Computed values

SrMnGe (P4/nmm), (100)-oriented surface, 7.9 Å film; r²SCAN; magnetic moment 0.96 μ_B/atom